[r²SCAN] SrCa₂Pd in Cmcm: plasma frequency = 2.55 eV, root-mean-square Fermi velocity = 4.09 ×10⁵ m/s, product of resistivity and mean free path = 33.0 ×10⁻¹⁶ Ω m², lowest Drude plasma frequency = 2.20 eV, largest intraband plasma frequency = 2.89 eV, electrical resistivity times electron mean free path (ρ·λ) for transport along the best axis = 26.1 ×10⁻¹⁶ Ω m²
[r²SCAN] V₄Fe₅Zn in P4/mmm: plasma frequency = 2.81 eV, root-mean-square Fermi velocity = 2.05 ×10⁵ m/s, product of resistivity and mean free path = 15.5 ×10⁻¹⁶ Ω m², lowest Drude plasma frequency = 1.16 eV, largest intraband plasma frequency = 3.34 eV, electrical resistivity times electron mean free path (ρ·λ) for transport along the best axis = 11.1 ×10⁻¹⁶ Ω m²
[r²SCAN] Zr₄SiSb₇ in Pm: plasma frequency = 2.48 eV, root-mean-square Fermi velocity = 4.61 ×10⁵ m/s, product of resistivity and mean free path = 39.2 ×10⁻¹⁶ Ω m², lowest Drude plasma frequency = 1.02 eV, largest intraband plasma frequency = 3.21 eV, electrical resistivity times electron mean free path (ρ·λ) for transport along the best axis = 24.3 ×10⁻¹⁶ Ω m²
[r²SCAN] Ba₂Hg₃Sn in Cm: plasma frequency = 2.41 eV, root-mean-square Fermi velocity = 4.00 ×10⁵ m/s, product of resistivity and mean free path = 36.4 ×10⁻¹⁶ Ω m², lowest Drude plasma frequency = 1.80 eV, largest intraband plasma frequency = 2.93 eV, electrical resistivity times electron mean free path (ρ·λ) for transport along the best axis = 28.2 ×10⁻¹⁶ Ω m²
[r²SCAN] Y5Ru4Pd in P4/mmm: plasma frequency = 5.11 eV, root-mean-square Fermi velocity = 6.40 ×10⁵ m/s, product of resistivity and mean free path = 12.7 ×10⁻¹⁶ Ω m², lowest Drude plasma frequency = 4.86 eV, largest intraband plasma frequency = 5.23 eV, electrical resistivity times electron mean free path (ρ·λ) for transport along the best axis = 11.8 ×10⁻¹⁶ Ω m²
[r²SCAN] Sc₅Co₄Ag in P4/mmm: plasma frequency = 3.11 eV, root-mean-square Fermi velocity = 3.95 ×10⁵ m/s, product of resistivity and mean free path = 22.6 ×10⁻¹⁶ Ω m², lowest Drude plasma frequency = 1.26 eV, largest intraband plasma frequency = 3.70 eV, electrical resistivity times electron mean free path (ρ·λ) for transport along the best axis = 16.6 ×10⁻¹⁶ Ω m²
[r²SCAN] La4Ni2N in C2/m: plasma frequency = 2.46 eV, root-mean-square Fermi velocity = 2.58 ×10⁵ m/s, product of resistivity and mean free path = 22.6 ×10⁻¹⁶ Ω m², lowest Drude plasma frequency = 2.20 eV, largest intraband plasma frequency = 2.76 eV, electrical resistivity times electron mean free path (ρ·λ) for transport along the best axis = 18.2 ×10⁻¹⁶ Ω m²
[r²SCAN] TiTaWRu in P4mm: plasma frequency = 5.31 eV, root-mean-square Fermi velocity = 5.66 ×10⁵ m/s, product of resistivity and mean free path = 10.9 ×10⁻¹⁶ Ω m², lowest Drude plasma frequency = 4.79 eV, largest intraband plasma frequency = 5.56 eV, electrical resistivity times electron mean free path (ρ·λ) for transport along the best axis = 10.0 ×10⁻¹⁶ Ω m²
[r²SCAN] ZrRh₆Si₄ in P-6m2: plasma frequency = 3.35 eV, root-mean-square Fermi velocity = 4.34 ×10⁵ m/s, product of resistivity and mean free path = 19.9 ×10⁻¹⁶ Ω m², lowest Drude plasma frequency = 3.09 eV, largest intraband plasma frequency = 3.83 eV, electrical resistivity times electron mean free path (ρ·λ) for transport along the best axis = 16.7 ×10⁻¹⁶ Ω m²
[r²SCAN] Sr₂IrZn₃Ge₄ in P-4m2: plasma frequency = 5.16 eV, root-mean-square Fermi velocity = 7.03 ×10⁵ m/s, product of resistivity and mean free path = 14.2 ×10⁻¹⁶ Ω m², lowest Drude plasma frequency = 3.34 eV, largest intraband plasma frequency = 5.86 eV, electrical resistivity times electron mean free path (ρ·λ) for transport along the best axis = 11.4 ×10⁻¹⁶ Ω m²
[r²SCAN] Sr3Ga3Al8 in Immm: plasma frequency = 4.60 eV, root-mean-square Fermi velocity = 7.14 ×10⁵ m/s, product of resistivity and mean free path = 17.8 ×10⁻¹⁶ Ω m², lowest Drude plasma frequency = 4.26 eV, largest intraband plasma frequency = 4.90 eV, electrical resistivity times electron mean free path (ρ·λ) for transport along the best axis = 16.5 ×10⁻¹⁶ Ω m²
[r²SCAN] NiPt3Ge4 in Pm: plasma frequency = 4.24 eV, root-mean-square Fermi velocity = 6.16 ×10⁵ m/s, product of resistivity and mean free path = 18.3 ×10⁻¹⁶ Ω m², lowest Drude plasma frequency = 3.71 eV, largest intraband plasma frequency = 4.65 eV, electrical resistivity times electron mean free path (ρ·λ) for transport along the best axis = 15.8 ×10⁻¹⁶ Ω m²
[r²SCAN] Ru₂HfAl in P4/mmm: plasma frequency = 5.20 eV, root-mean-square Fermi velocity = 5.77 ×10⁵ m/s, product of resistivity and mean free path = 11.4 ×10⁻¹⁶ Ω m², lowest Drude plasma frequency = 5.06 eV, largest intraband plasma frequency = 5.27 eV, electrical resistivity times electron mean free path (ρ·λ) for transport along the best axis = 10.1 ×10⁻¹⁶ Ω m²
[r²SCAN] Sc5CuAg4 in P4/mmm: plasma frequency = 4.89 eV, root-mean-square Fermi velocity = 5.12 ×10⁵ m/s, product of resistivity and mean free path = 10.9 ×10⁻¹⁶ Ω m², lowest Drude plasma frequency = 4.60 eV, largest intraband plasma frequency = 5.03 eV, electrical resistivity times electron mean free path (ρ·λ) for transport along the best axis = 10.1 ×10⁻¹⁶ Ω m²
[r²SCAN] Ca₃RuC₄ in C2/m: plasma frequency = 0.59 eV, root-mean-square Fermi velocity = 2.19 ×10⁵ m/s, product of resistivity and mean free path = 323 ×10⁻¹⁶ Ω m², lowest Drude plasma frequency = 0.58 eV, largest intraband plasma frequency = 0.60 eV, electrical resistivity times electron mean free path (ρ·λ) for transport along the best axis = 301 ×10⁻¹⁶ Ω m²
[r²SCAN] LaMg2Ga4 in Immm: plasma frequency = 4.07 eV, root-mean-square Fermi velocity = 5.82 ×10⁵ m/s, product of resistivity and mean free path = 18.9 ×10⁻¹⁶ Ω m², lowest Drude plasma frequency = 2.43 eV, largest intraband plasma frequency = 4.90 eV, electrical resistivity times electron mean free path (ρ·λ) for transport along the best axis = 13.4 ×10⁻¹⁶ Ω m²